First-principles data

Calculations on tetragonal Zn2SiTe4 (I-42m) with PBEsol yield an energy of formation of -0.22 eV/atom.

Calculations on rhombohedral Cd3Al2S5Se (R3) with SCAN (remark: doubtful: it includes the strain energy of another functional's geometry) yield an energy of formation of -0.99 eV/atom.

With PBEsol, we obtain for tetragonal MgZnSiAl2 (I4mm) an energy of formation of -0.01 eV/atom.

With PBEsol, we obtain for CdZn3O4 (P-4m2) an energy of formation of -1.33 eV/atom.